compound, symmetry, system, theory, result
Ca10AlTi8NbSi10O50, #2, -, r2SCAN meta-GGA, shear modulus μ 74 GPa; Young's modulus (Y) 188 GPa
chalcopyrite CdSiAs2, I-42d, elements: metals, r2SCAN meta-GGA, lowest antisite pair formation energy 1.82 eV